First-principles data

DFT-PBEsol gives Sc3In2N5 in R-3m (at 4 GPa) an electron band mass of 0.60 m₀.
SCAN predicts that trigonal Li2ZrF6 (+1% biaxial strain in the (0001) plane, other dimensions held) (remark: doubtful) has an electron band mass of 4.57 m₀.
PET-OMAD-S (machine-learned potential) predicts that ZrTaMoSi6 in P2 has a formation energy of -0.6 eV/atom.
DFT-PBE gives B20 CoSi in P213 a volume of 11 Å³ per atom.